Computed values

| Compound | Space group | Method | Remark | Directionally averaged hole effective mass (harmonic mean) [mₑ] |
|---|---|---|---|---|
| hexagonal KBaSb | P63/mmc, no. 194 | PBEsol | doubtful: the gap is so narrow that the bands may be inverted | 0.156 |